Q: What does GGA-PBEsol give for neutral P on the Se site in Ti4C2PSe (P-6m2) (32-site supercell, all Δμ = 0 relative to the elemental phases)?
A: The formation energy is 0.37 eV.

Q: What does rVV10 give for a neutral Ga-site vacancy (site 2 of 3) in InGa3Te3S (P3m1) (32-site supercell, all Δμ = 0 relative to the elemental phases) (remark: doubtful)?
A: The formation energy is 1.86 eV.

Q: What does rSCAN give for a neutral H vacancy in Sc2CrH6 (Fm-3m) (36-atom cell, from the pure elements) (remark: doubtful: it includes the strain energy of another functional's geometry)?
A: The formation energy is 1.56 eV.

Task: estimate the MS0 result for a neutral Ru-site vacancy (site 3 of 4) in intermetallic Ru4IrNiAl6 (P4mm) (48-site supercell, all Δμ = 0 relative to the elemental phases) (remark: doubtful: it includes the strain energy of another functional's geometry).
Answer: formation energy 1.85 eV

Q: What does r²SCAN give for a neutral Ti-on-Sb antisite in Hf3Ti7Ga3Sb3 (P-62m) (32-atom cell, from the pure elements)?
A: The formation energy is 1.96 eV.

Q: What does GGA-PBEsol give for a neutral H interstitial in defect chalcopyrite HgGa2S4 (I-4) (35-atom cell, from the pure elements)?
A: The formation energy is 1.33 eV.

Q: What does HSE give for neutral Hg on the Se site (site 2 of 3) in mercury zinc selenide Hg2Zn3Se5 (Cm) (30-site supercell, all Δμ = 0 relative to the elemental phases)?
A: The formation energy is 2.67 eV.

Q: What does HSE give for a neutral Sb interstitial in Pd7InSb2As2 (C2/m) (48-atom cell, from the pure elements) (remark: doubtful: it includes the strain energy of another functional's geometry)?
A: The formation energy is 0.54 eV.